| crystal | space group | system | theory | remark | result |
|---|---|---|---|---|---|
| In₃BP₄ | No. 115 | - | PBEsol | doubtful | κL along the c axis at 300 K 6.961 W/(m·K) |
| TlBiCl₆ | No. 149 | on the lattice of InBiCl6 | HSE06+D3 | - | softest optical mode frequency at q = 0 (negative if unstable) 36.66 cm^-1 |
| Pb₄SnTe₅ | No. 166 | -2% biaxial strain in the (0001) plane | PBEsol | - | softest optical mode frequency at q = 0 (negative if unstable) 33.70 cm^-1 |
| ordered Mg₀.₇₅Zn₀.₂₅O | No. 65 | +2.4% biaxial strain in the (001) plane | MS1 | - | mean atomic volume 9.8 Å^3/atom |
| Tl₂SBr₅Cl | No. 107 | - | HSE06 | - | maximum zone-centre phonon frequency ω_max of the modelled cell 309.4 cm^-1 |
| PdAuNiSn₂ | No. 156 | +1% biaxial strain in the (10-10) plane | r2SCAN | - | softest optical mode frequency at q = 0 (negative if unstable) 54.47 cm^-1 |
| HfMoGe4 | C2/m | - | PBEsol | - | average DOS within approximately ±0.2 eV of the Fermi level 0.302 states/eV per atom |
| Y₃CuSi₂Al₃ | No. 189 | on the lattice of Y3CuGa2Al3 | HSE06 | - | average DOS within approximately ±0.2 eV of the Fermi level 0.389 states/eV per atom |